crystal; space group; functional; remark; result
D023-ZrGa3; -; DFT-LDA; -; cell volume per atom 16.2 A^3/atom
Ca-Pd-In compound CaPdIn2; Cmcm; r2SCAN meta-GGA; -; cell volume per atom 22.7 A^3/atom
InGeSe3; P-31m; HSE06 with spin-orbit coupling where it matters, averaged at 300 K, over all directions; -; HSE06 mean hole effective mass mh* 0.84 m_0
TaV2C (tantalum vanadium carbide); Cmcm; r2SCAN meta-GGA; with spin-orbit coupling; energy above the lowest-energy combination of other phases 61 meV per atom